Simulation summary

Q: What does HSE06 (relaxed in HSE06) give for N_O in amorphous In-Ga-Zn-O (In:Ga:Zn = 1:1:2) (at an O site originally bonded to In at 2.04 Å, Zn at 2.07 Å, Zn at 2.10 Å, In at 2.17 Å, Fermi level at the conduction band minimum, against ½N2 and ½O2) (remark: a learned potential made the glass; not checked against measurements, and a related check on crystals missed; one site in one model)?
A: The E_form, charge state +1 is 5.23 eV, the E_form, charge state 0 is 4.60 eV and the E_form, charge state -1 is 3.56 eV.

Task: estimate the RPBE//rev-vdW-DF2 result for CH2C(O)CHCCHC adsorbed on Ru(0001) (remark: the same calculation in rev-vdW-DF2 missed its lab check).
Answer: reaction energy to form it from the gases CH4, H2O and H2 7.77 eV

Task: estimate the r2SCAN result for oxygen vacancy near the Al2O3/Si(001) interface (4.3 Å into the amorphous Al2O3 from interface 1, the upper (001) face of Si against Al2O3, at a site bonded to 3 Al, Fermi level at the VBM of Si, against O2 molecules) (remark: one site in one model; not checked against measurements).
Answer: E_form(q = 0) 6.62 eV

Task: estimate the RPBE//rev-vdW-DF2 result for BHF_ads on molybdenum (111) (remark: the same calculation in rev-vdW-DF2 missed its lab check).
Answer: reaction energy to form it from the gases BH3, HF and H2 -2.37 eV